Ni (Fm-3m), open step along [11-2] on the (111) surface, unreconstructed, one layer high, from the vicinal (465) surface with terraces 12.2 Å wide
functional: RPBE on rescaled PBEsol geometries
remark: the same calculation in r2SCAN+rVV10 missed its lab check
energy to form one repeat length of step edge: 686 meV
step energy per unit length: 157.7 meV/Å

Rh (Fm3̄m), [001] step on the (110) surface, unreconstructed, one layer high, from the vicinal (210) surface with terraces 4.0 Å wide
functional: RPBE on rescaled PBEsol geometries
remark: the same calculation in r2SCAN+rVV10 missed its lab check
energy to form one repeat length of step edge: 252 meV
step energy per unit length: 65.6 meV/Å